First-principles data

Task: estimate the HSE06 result for an O vacancy paired with Nb incorporated on the Zr sublattice in monoclinic ZrO2 (P2_1/c) (charge -2, spin 1/2, on the O site with 4 Zr at a mean 2.21 Å, about C1 symmetry, nucleus: Nb with 6 O at 2.07 to 2.36 Å, part of the defect and with the most spin) (remark: transition-metal guests' couplings missed their lab check; much of the isotropic part may be the PAW potential's error; the PAW potential put a test molecule's isotropic part far off; the orbital term is left out, and may be large).
Answer: isotropic ⁹³Nb hyperfine coupling a -203 MHz

Q: What does DD-PBE0 on HSE06 geometries give for Nb on Hf's site next to Si on Hf's site in monoclinic HfO2 (P21/c) (charge 0, spin 1/2, about C1 symmetry, nucleus: Nb with 7 O at 2.01 to 2.27 Å, part of the defect and with the most spin) (remark: transition-metal guests' couplings missed their lab check; much of the isotropic part may be the PAW potential's error; the PAW potential put a test molecule's isotropic part far off; the orbital term is left out, and may be large)?
A: The isotropic ⁹³Nb hyperfine coupling a is -246 MHz.